DFT results

Task: estimate the r2SCAN result for Pt4Cu5Al3 in P3m1 (lattice fixed to that of Ag4Cu5Al3).
Answer: DOS near E_F (about ±0.4 eV) 0.330 states/eV per atom